First-principles data

r2SCAN+rVV10 predicts that As substituting for Se (site 2 of 2) in Mg<sub>2</sub>SeTe in Cm (site fraction 1/12) (remark: doubtful: it includes the strain energy of another functional's geometry) has a substitution energy of 2.9 eV.

r²SCAN predicts that Zn substituting for Ga (site 2 of 2) in CaGa<sub>4</sub>O<sub>7</sub> in C2/c (site fraction 1/8) has a substitution energy of 3.5 eV.

GGA-PBEsol gives Na substituting for Ca in CaInAlF<sub>6</sub> in P312 (site fraction 1/6) a substitution energy of 4.3 eV.

HSE06 predicts that Zn substituting for Si in CaRh2GaSi in I4mm (1 in 5) has a substitution energy of 1.7 eV.

r²SCAN gives Lu substituting for Zr (7-fold site) in Zr<sub>5</sub>Te<sub>4</sub> in I4/m (site fraction 1/15) a substitution energy of -0.1 eV.

HSE06+D3(BJ) gives La substituting for Zr (site 1 of 3) in HfZr<sub>3</sub>S<sub>7</sub>Se in P3m1 (site fraction 1/9) (remark: doubtful: it includes the strain energy of another functional's geometry) a substitution energy of 1.1 eV.

GGA-PBEsol gives O substituting for S in Cu2ZnSnS4 in I-4 (1 in 16) a substitution energy of -0.5 eV.

LDA gives Nb substituting for Hf in HfWSi in Pnma (site fraction 1/8) (remark: doubtful: it includes the strain energy of another functional's geometry) a substitution energy of 0.7 eV.

r²SCAN predicts that vanadium substituting for Ta (4-fold site) in Ta<sub>2</sub>W<sub>2</sub>S<sub>7</sub>Te in P1 (site fraction 1/4) (remark: doubtful: it includes the strain energy of another functional's geometry) has a substitution energy of 0.3 eV.

HSE06 predicts that As substituting for Te in ScTlTe2 in R-3m (1 in 14) has a substitution energy of 1.2 eV.

PET-OMat-S (machine-learned potential) gives Al substituting for Sn (site 5 of 5) in Y<sub>2</sub>Rh<sub>3</sub>Sn<sub>5</sub> in P2<sub>1</sub> (site fraction 1/20) a substitution energy of 0.0 eV.

PET-OMat-S+D3(BJ) (machine-learned potential) predicts that Si substituting for Bi (site 2 of 2) in SrPdBi<sub>2</sub>O<sub>6</sub> in R3 (site fraction 1/8) has a substitution energy of -2.7 eV.

r2SCAN+SOC predicts that Zn substituting for Li in Li2CaGe in Fm-3m (1 in 32) (remark: doubtful: it includes the strain energy of another functional's geometry) has a substitution energy of 1.1 eV.

optPBE-vdW gives Sb substituting for Pb (site 3 of 3) in Pb<sub>3</sub>Hf<sub>2</sub>SnO<sub>9</sub> in P3m1 (site fraction 1/9) (remark: doubtful: it includes the strain energy of another functional's geometry) a substitution energy of 2.3 eV.

GGA-PBEsol gives Sb substituting for Ge (site 2 of 2) in Y<sub>8</sub>Ge<sub>5</sub>S in I-4 (site fraction 1/10) a substitution energy of -0.2 eV.

GGA-PBEsol gives In substituting for Hg in Mg<sub>3</sub>HgTe<sub>4</sub> in P-43m (site fraction 1/4) a substitution energy of 0.4 eV.

BLYP gives Fe substituting for Ni in Ir2CoNiAl4 in P4/mmm (1 in 4) (remark: doubtful: it includes the strain energy of another functional's geometry) a substitution energy of 0.4 eV.

r²SCAN predicts that Mn substituting for Al (site 2 of 2) in rhombohedral Al<sub>4</sub>C<sub>3</sub> in R-3m (site fraction 1/16) has a substitution energy of 1.5 eV.

rVV10 predicts that Y substituting for La in La<sub>2</sub>HfO<sub>5</sub> in Cmcm (site fraction 1/8) (remark: doubtful: it includes the strain energy of another functional's geometry) has a substitution energy of -0.3 eV.

r2SCAN+D3(BJ)-ATM predicts that Cl substituting for F (site 4 of 6) in MgBi2F12 in P-1 (1 in 24) has a substitution energy of 2.4 eV.

r²SCAN predicts that Cd substituting for Tl (4-fold site) in tetragonal TlS in I4/mcm (site fraction 1/16) has a substitution energy of -0.2 eV.

OFR2 gives In substituting for Ga in Sc<sub>3</sub>GaO in P6<sub>3</sub>/mmc (site fraction 1/6) (remark: doubtful: it includes the strain energy of another functional's geometry) a substitution energy of 0.1 eV.

GGA-PBEsol gives Br substituting for I (site 2 of 4) in RaI<sub>4</sub> in P-1 (site fraction 1/24) a substitution energy of -0.4 eV.

MACE-MPA-0 (machine-learned potential) gives Pt substituting for Ir in IrSn2 in Fm-3m (1 in 8) a substitution energy of -0.7 eV.

GGA-PBEsol gives Hg substituting for Al in SrRhAl4Si2 in P4/mmm (1 in 16) a substitution energy of 0.8 eV.

SevenNet-l3i5 (machine-learned potential) gives Os substituting for Fe (site 1 of 5) in Fe11Si in C2/m (1 in 33) a substitution energy of 1.0 eV.

SevenNet-0 (machine-learned potential) predicts that Ag substituting for Cu in LaCu<sub>2</sub>Al<sub>3</sub> in P6/mmm (site fraction 1/18) has a substitution energy of 0.2 eV.

r²SCAN gives P substituting for Te in Sc<sub>5</sub>Si<sub>2</sub>Te in Fmmm (site fraction 1/4) a substitution energy of -0.2 eV.

MACE-MPA-0 (machine-learned potential) predicts that As substituting for O (site 6 of 6) in Sr<sub>4</sub>Hf<sub>3</sub>ZrO<sub>12</sub> in P-1 (site fraction 1/24) has a substitution energy of 8.0 eV.

HSE06+D3(BJ) gives V substituting for Zr (site 3 of 3) in HfZr3S6Se2 in P2/m (1 in 6) (remark: doubtful: it includes the strain energy of another functional's geometry) a substitution energy of 2.8 eV.

GGA-PBEsol gives Zn substituting for Al in Ag<sub>2</sub>AlGaTe<sub>4</sub> in I-4 (site fraction 1/4) a substitution energy of 0.6 eV.

PET-OMat-S (machine-learned potential) predicts that Sn substituting for In in Zn<sub>2</sub>In<sub>3</sub>AlO<sub>8</sub> in R-3m (site fraction 1/6) has a substitution energy of 0.7 eV.